{"compound": "α-cristobalite SiO2(101) with 4.9 single silanols per nm²", "system": "band of the Si-O stretch of OH bonded to Mg and Si (one mode per cell) at the reacting site after the step O-SiMe3* + MgCp2 → O-Mg(C5H5)* + Si(C5H5)Me3 (earlier: SiMe3(NMe2) binds at O-H and loses NMe2 as HNMe2), 1.6 nm² cell", "method": "rev-vdW-DF2", "remark": "the product may have lower forms", "average bond length for the stretching mode [Å]": 1.681}
{"compound": "(-111) facet of monoclinic HfO2 hydroxylated to 2.3 terminal and 2.3 bridging OH sites per nm²", "system": "band of the O-H stretch of OH bonded to Hf (one mode per cell) at the reacting site before the step O-H* + Ru(EtCp)(dmpd) → O-Ru(EtCp)* + Hdmpd (dmpd = 2,4-dimethylpentadienyl), 1.3 nm² surface cell", "method": "r2SCAN+rVV10", "average bond length for the stretching mode [Å]": 0.961, "bond-parallel Cartesian force constant k∥ between the two bonded atoms [eV/Å²]": 49.7}
{"compound": "Ru(0001), with a quarter layer of O in hcp hollows (2×2)", "system": "band of the antisymmetric W-F stretch of F bonded to Ru and W (one mode per cell) at the reacting site after the step WF6 → WF5* + F*, 1.0 nm² cell", "method": "r2SCAN+rVV10", "remark": "the product may have lower forms", "average bond length for the stretching mode [Å]": 1.967, "bond-parallel Cartesian force constant k∥ between the two bonded atoms [eV/Å²]": 9.8}
{"compound": "amorphous InGaZnO4 with 6.9 OH per nm²", "system": "band of the Hf-O stretch of OH bonded to Hf and In (mixed with the bend of OH bonded to Ga and In; one mode per cell) at the reacting site before the step O-H* + O-HfCl3* → (O)2HfCl2* + HCl (earlier: HfCl4 binds at O-H and loses Cl as HCl), 1.2 nm² cell", "method": "r2SCAN+rVV10", "remark": "one small patch, and a learned potential made the glass", "average bond length for the stretching mode [Å]": 2.048, "bond-parallel Cartesian force constant k∥ between the two bonded atoms [eV/Å²]": 10.5, "contrib. of named motion to band [%]": 51}
{"compound": "otherwise clean Si(001)-2×1", "system": "band of the Si-Cl stretch of Cl bonded to Si (one mode per cell) at the reacting site before the step Cl* + H* → HCl(g) (at neighbouring atoms of two dimers in one row (Si-Cl and C-H)), 2.4 nm² cell", "method": "DFT (PBEsol)", "average bond length for the stretching mode [Å]": 2.098}
{"compound": "β-Si3N4(10-10) with 4.5 NH2 and 4.5 NH per nm²", "system": "band of the antisymmetric N-H stretch of hydrogen-bonded NH2 bonded to Si (one mode per cell) at the reacting site after the step N-H* + SiMe3(NMe2) → N-SiMe3* + HNMe2, 1.3 nm² cell", "method": "HSE06-D3(BJ)", "remark": "the product may have lower forms", "average bond length for the stretching mode [Å]": 1.011}
{"compound": "hydroxylated (1-102) surface of α-Al2O3 at OH coverages of 4.1 nm⁻² (terminal) and 4.1 nm⁻² (bridging)", "system": "band of the Si-O stretch of O bonded to Al and Si (mixed with the Al-O stretch of O bonded to Al and Si; one mode per cell) at the reacting site after the step O-H* + SiMe3(NMe2) → O-SiMe3* + HNMe2, 1.2 nm² surface cell", "method": "DFT (PBEsol)", "remark": "the product may have lower forms", "average bond length for the stretching mode [Å]": 1.654}
{"compound": "clean Ir(111)", "system": "band of the Ir-C stretch of CH2 bonded to C and Ir (one mode per cell) at the reacting site before the step Et* + H* → C2H6 (earlier: C2H6 dissociates at a bond to H), 1.0 nm² surface cell", "method": "r2SCAN+rVV10", "average bond length for the stretching mode [Å]": 2.131, "bond-parallel Cartesian force constant k∥ between the two bonded atoms [eV/Å²]": 6.2, "contrib. of named motion to band [%]": 77}
{"compound": "bare Mo(110)", "system": "band of the antisymmetric C-H stretch of CH3 bonded to N (2 modes per cell) at the reacting site before the step NMe2* → NMe* + CH3* (earlier: NMe2 is adsorbed alone), 1.1 nm² cell", "method": "rev-vdW-DF2", "average bond length for the stretching mode [Å]": 1.107}
{"compound": "zincblende ZnS(110) surface with one H2S adsorbed per surface Zn atom and 1/3 of the molecules dissociated to SH + H", "system": "band of the S-H stretch of hydrogen-bonded SH2 bonded to Zn (the lower in wavenumber of 2 such; one mode per cell) at the reacting site before the step S-H* + MoO2Cl2 → S-MoO2Cl* + HCl, 1.2 nm² surface cell", "method": "r2SCAN+rVV10", "average bond length for the stretching mode [Å]": 1.381, "bond-parallel Cartesian force constant k∥ between the two bonded atoms [eV/Å²]": 17.4, "hydrogen-bonded H···S separation [Å]": 2.19}
{"compound": "clean W(110)", "system": "band of the symmetric Ru-C stretch of CH bonded to two C and Ru (mixed with the symmetric W-Ru stretch of Ru bonded to five C and four W; one mode per cell) at the reacting site after the step RuCp2 → Ru(C5H5)* + C5H5*, 1.1 nm² surface cell", "method": "r2SCAN+rVV10", "remark": "the product may have lower forms", "average bond length for the stretching mode [Å]": 2.319, "bond-parallel Cartesian force constant k∥ between the two bonded atoms [eV/Å²]": 3.2, "contrib. of named motion to band [%]": 64}